Task: estimate the TASK result for a Si vacancy with added H near the interface of SiO2 on Si0.75Ge0.25(001) strained to Si (3.5 Å into the Si0.75Ge0.25 from interface 1) (remark: one site in one model; a nearby site is lower; the defect moves or rebonds away from this site; the same calculation in HSE06 missed its lab check).
Answer: transition level above valence band of Si0.75Ge0.25 (0/-1) 0.15 eV